formula; symmetry; case; theory; remark; result
AlGaSb2; #115; calcium substitutional on aluminum, ordered alloy; r2SCAN+rVV10 with HSE06 band edges; "spin-orbit coupling matters here, and is left out; may be too deep; only probably shallow; this method missed its lab check"; "(0/1-) CTL above the VBM 0.08 eV; (0/1-) CTL below the CBM 1.02 eV"
ZnMgO2; #26; carbon substitutional on oxygen, ordered alloy structure, 2a position with a local environment of 2 Mg and 2 Zn, site–neighbour distances averaging 1.98 Å; r2SCAN with HSE06 band edges; the host's gap may be too narrow; "(2+/0) CTL above the VBM 1.92 eV; (2+/0) CTL below the CBM 1.95 eV; (0/1-) CTL above the VBM 3.22 eV; (0/1-) CTL below the CBM 0.64 eV"
AlIn3As4; #215; silver substitutional on aluminum, ordered alloy; DD-RSH-CAM; "not converged with the cell's size; spin-orbit coupling matters here, and is left out; less sure for a partly filled d or f shell"; "(0/1-) CTL above the VBM 0.18 eV; (0/1-) CTL below the CBM 0.98 eV"
2H-MoS2; #194; tin substitutional on sulfur; DD-RSH-CAM; a charge may not be stable; (1+/0) CTL above the VBM 0.02 eV
β-Si3N4; -; complex of a magnesium substitutional on silicon and a silicon-on-nitrogen antisite defect, N site with 3 Si ligands, mean bond length 1.74 Å, net spin moment 0 μB when the charge is +3 and 1 μB when it is +2; HISS; "it has rearranged away from the named sites; this method missed its lab check"; "(3+/2+) CTL above the VBM 2.93 eV; (3+/2+) CTL below the CBM 3.69 eV"
Ge; -; complex of substitutional bismuth and an oxygen interstitial, net spin moment: 1 μB for charge 0, 0 μB for charge -1; r²SCAN; "one charge is never the lowest (negative U); the pair isn't bound at some charges; this method missed its lab check"; "(0/1-) CTL above the VBM 0.18 eV; (0/1-) CTL below the CBM 0.27 eV"
alpha-Al2O3; #167; tellurium substitutional on oxygen, net spin moment: 0 μB for charge +4, 1 μB for charge +3; HISS; "it has rearranged away from the named sites; one charge is never the lowest (negative U); an unsure charge correction; this method missed its lab check"; "(4+/3+) CTL above the VBM 4.08 eV; (4+/3+) CTL below the CBM 5.37 eV"
AlN; -; antimony substitutional on nitrogen, net spin moment: 3 μB for charge +3, 2 μB for charge +2; r²SCAN; "the spin is unsure; this method missed its lab check"; "(3+/2+) CTL above the VBM 0.39 eV; (3+/2+) CTL below the CBM 4.51 eV"
Al3GaP4; #215; bismuth substitutional on aluminum, ordered alloy; HSE; spin-orbit coupling matters here, and is left out; "(2+/1+) CTL above the VBM 0.74 eV; (2+/1+) CTL below the CBM 1.57 eV; (1+/0) CTL above the VBM 1.30 eV; (1+/0) CTL below the CBM 1.00 eV"
SnZn2O4; #91; beryllium substitutional on tin; HSE; the host's gap may be too narrow; "(2+/1+) CTL above the VBM 0.90 eV; (2+/1+) CTL below the CBM 2.41 eV"
ZrHfO4; #7; complex of a carbon substitutional on oxygen and a carbon substitutional on oxygen, ordered phase of the alloy, minimum-energy defect configuration at each q; DD-r2SCAN; "its two charges lie on unlike sites or axes; not checked against measurements"; "(2+/0) CTL above the VBM 3.80 eV; pressure dependence of the (+2/0) level above EV, d(ET − EV)/dP 0 meV/GPa; pressure coefficient of the energy separation from the (+2/0) level up to the CBM 14 meV/GPa"
Cu2O; #224; complex of a zinc substitutional on copper and a zinc substitutional on copper, charge-state-specific ground-state geometry; DD-r2SCAN; not checked against measurements; "(1+/0) CTL above the VBM 0.63 eV; pressure dependence of the (+1/0) level above EV, d(ET − EV)/dP -5 meV/GPa; pressure coefficient of the energy separation from the (+1/0) level up to the CBM 26 meV/GPa"